Computed values

tetragonal thallium tetrachlorogallate (I-42m, no. 121); r2SCAN+rVV10; electron density-of-states effective mass 9.20 m₀; smallest principal value of the conduction-band effective mass tensor 2.46 m₀; m*e along the heaviest axis 3.17 m₀; energy separation to the next conduction band at the CBM 1.03 eV; hole density-of-states effective mass 1.31 m₀; hole effective mass in the lightest direction 0.72 m₀
Tl2SnCl6 (Fm-3m); r2SCAN+rVV10; electron density-of-states effective mass 0.44 m₀; smallest principal value of the conduction-band effective mass tensor 0.45 m₀; m*e along the heaviest axis 0.45 m₀; energy separation to the next conduction band at the CBM 4.34 eV; hole density-of-states effective mass 5.67 m₀; hole effective mass in the lightest direction 1.53 m₀
rhombohedral Ca2HgBr6 (R-3, no. 148); DFT-r2SCAN; electron density-of-states effective mass 0.93 m₀; smallest principal value of the conduction-band effective mass tensor 1.03 m₀; m*e along the heaviest axis 1.29 m₀; energy separation to the next conduction band at the CBM 3.37 eV; hole density-of-states effective mass 13.98 m₀; hole effective mass in the lightest direction 2.81 m₀
orthorhombic PbCu2SiS4 (Pmn2_1, no. 31); r2SCAN+rVV10; electron density-of-states effective mass 2.03 m₀; smallest principal value of the conduction-band effective mass tensor 0.35 m₀; m*e along the heaviest axis 2.48 m₀; energy separation to the next conduction band at the CBM 0.09 eV; hole density-of-states effective mass 2.53 m₀; hole effective mass in the lightest direction 0.83 m₀
monazite-type lanthanum arsenate; r2SCAN+rVV10; electron density-of-states effective mass 0.54 m₀; smallest principal value of the conduction-band effective mass tensor 0.53 m₀; m*e along the heaviest axis 0.59 m₀; energy separation to the next conduction band at the CBM 0.51 eV; hole density-of-states effective mass 3.60 m₀; hole effective mass in the lightest direction 1.83 m₀
rhombohedral cesium hexafluoroiodate(V) (R-3, no. 148); DFT-r2SCAN; electron density-of-states effective mass 7.78 m₀; smallest principal value of the conduction-band effective mass tensor 3.93 m₀; m*e along the heaviest axis 4.26 m₀; energy separation to the next conduction band at the CBM 0.19 eV; hole density-of-states effective mass 26.18 m₀; hole effective mass in the lightest direction 17.93 m₀
tetragonal HgTh(AsO4)2 (I-4m2, no. 119); r2SCAN+rVV10; electron density-of-states effective mass 0.39 m₀; smallest principal value of the conduction-band effective mass tensor 0.37 m₀; m*e along the heaviest axis 0.44 m₀; energy separation to the next conduction band at the CBM 2.86 eV; hole density-of-states effective mass 2.92 m₀; hole effective mass in the lightest direction 0.86 m₀
rhombohedral CaAl2O(BO3)2 (R32, no. 155); r2SCAN+rVV10; electron density-of-states effective mass 0.54 m₀; smallest principal value of the conduction-band effective mass tensor 0.49 m₀; m*e along the heaviest axis 0.58 m₀; energy separation to the next conduction band at the CBM 2.08 eV; hole density-of-states effective mass 20.61 m₀; hole effective mass in the lightest direction 3.40 m₀